DFT results

crystal & symmetry & theory & remark & highest optical phonon frequency at Γ [1/cm] \\
\hline
tetragonal HfO$_{4}$Zr & I-4m2 & PBE & without LO-TO splitting & 618 \\